- orthorhombic KNa2P in Pmmn: r²SCAN (remark: doubtful) hole eff. mass (directional harmonic avg.) 0.471 m₀
- trigonal Cd2MgSrZn2 in P-3m1: HSE03 computed VBM–CBM gap 0.0 eV
- CdPt2Si2 in C2/m, on the lattice of MgPt2Si2: r²SCAN (remark: without LO-TO splitting) highest-frequency Γ mode without LO–TO splitting 435 cm^-1
- tetragonal InO2SY in P4mm: SevenNet-l3i5+D3(BJ) (machine-learned potential) E_form -2.3 eV/atom